Simulation summary

## orthorhombic Al2PoTe2 in Imm2
hybrid DFT (HSE06) results
volume per atom: 33 A^3/atom